DFT results

Within DFT-PBEsol, Zn2SnGeO6 (R3) is found to have a formation energy of -1.50 eV/atom.